DFT results

| Crystal | Symmetry | System | Method | Result |
|---|---|---|---|---|
| CaNiGa4 | Pmma | Au substituting for Ni, 1 in 4 | r2SCAN | electronic density of states near the Fermi level (within about 0.4 eV) 0.318 states/eV per atom |
| Ag3VS3Se | R3m | neutral Ag interstitial, 32-atom cell | TM | total magnetization of the cell 1 μ_B; maximum atom-resolved spin moment 0.351 μ_B |